{"compound": "Cs4RbCuO2Se", "space_group": "P4/mmm", "method": "r2SCAN+SOC", "spin-splitting energy ΔE (VB) [meV]": 0.00, "coefficient α of the SOC-induced valence-band spin splitting [eV Å]": 0.00, "magnitude of the conduction-band spin splitting [meV]": 0.00, "conduction-band spin-splitting coefficient α [eV Å]": 0.00}
{"compound": "Ba3Sb4", "space_group": "Fdd2", "method": "r2SCAN+SOC", "spin-splitting energy ΔE (VB) [meV]": 140, "magnitude of the conduction-band spin splitting [meV]": 8, "conduction-band spin-splitting coefficient α [eV Å]": 0.31}
{"compound": "NaMgBO3", "space_group": "C2/c", "method": "r2SCAN+SOC", "spin-splitting energy ΔE (VB) [meV]": 0.00, "coefficient α of the SOC-induced valence-band spin splitting [eV Å]": 0.00, "magnitude of the conduction-band spin splitting [meV]": 0.00, "conduction-band spin-splitting coefficient α [eV Å]": 0.00}
{"compound": "K3InBr4", "space_group": "I4/mmm", "method": "r2SCAN+SOC", "spin-splitting energy ΔE (VB) [meV]": 0.00, "coefficient α of the SOC-induced valence-band spin splitting [eV Å]": 0.00, "magnitude of the conduction-band spin splitting [meV]": 0.00, "conduction-band spin-splitting coefficient α [eV Å]": 0.00}
{"compound": "CsKSiSeS2", "space_group": "C2/m", "method": "r2SCAN+SOC", "spin-splitting energy ΔE (VB) [meV]": 0.00, "coefficient α of the SOC-induced valence-band spin splitting [eV Å]": 0.00, "magnitude of the conduction-band spin splitting [meV]": 0.00, "conduction-band spin-splitting coefficient α [eV Å]": 0.00}
{"compound": "alpha-Bi2O2(SeO3)", "space_group": "Aem2", "method": "r2SCAN+SOC", "spin-splitting energy ΔE (VB) [meV]": 0.00, "magnitude of the conduction-band spin splitting [meV]": 56, "conduction-band spin-splitting coefficient α [eV Å]": 0.39}
{"compound": "C30H22Br8Cd2N4O12", "space_group": "P-1", "method": "r2SCAN+SOC", "spin-splitting energy ΔE (VB) [meV]": 0.00, "coefficient α of the SOC-induced valence-band spin splitting [eV Å]": 0.00, "magnitude of the conduction-band spin splitting [meV]": 0.00, "conduction-band spin-splitting coefficient α [eV Å]": 0.00}
{"compound": "CsKCaF4", "space_group": "I4mm", "method": "r2SCAN+SOC", "spin-splitting energy ΔE (VB) [meV]": 28, "magnitude of the conduction-band spin splitting [meV]": 0.00}